RPBE//rev-vdW-DF2 gives the reaction TiI4(g) + 10/3 SiH3CH3(g) → TiSi2(s) + 4/3 SiI3CH3(g) + 4 H2(g) + 2 CH4(g) (remark: this method missed its lab check, putting depositions too far uphill) a reaction energy from total electronic energies of -0.39 eV, a free energy change of the reaction at 200 °C, 1 bar of each gas of -1.68 eV, a free energy change of the reaction at 300 °C, 1 bar of each gas of -1.94 eV and a free energy change of the reaction at 400 °C, 1 bar of each gas of -2.21 eV.
PBEsol on r²SCAN+rVV10 geometries predicts that Fe in place of Ti paired with a vacancy of O at the head-to-tail 90° domain wall on (101) in tetragonal PbTiO3 (charge +1, defect at (0.5, 0.5, 0.5) and (0, 0.5, 0.5) of the non-polar parent's cell, one defect per 89 Å² of wall) (remark: not checked against measurements; the periodic cell distorts the wall's potential step; uncorrected for its images' field, which can attract the wall; a lower bound) has an overall energy barrier for the domain wall to pass the defect, easier direction of 0.148 eV and an overall barrier to wall passage through the defect, higher-barrier direction of 0.265 eV.